VASP (HSE06 single points, Freysoldt) predicts that threefold-coordinated oxygen vacancy adjacent to Ta and Sr in HfO₂ at Δμ(O) = −3 eV (remark: Fermi level 2 eV below the conduction edge) has a formation energy of 2.74 eV.

VASP (HSE06 single points, Freysoldt) gives ZrO₂ at Δμ(O) = −4 eV with an atom missing from a fourfold-coordinated site adjacent to titanium (remark: Fermi level 2 eV below the conduction edge) a formation energy of 1.79 eV.

hybrid DFT (HSE06) predicts that fourfold-coordinated F next to Ti in Y₂O₃ at Δμ(O) = −4.5 eV (remark: Fermi level 2 eV below the conduction edge) has a formation energy of -1.71 eV.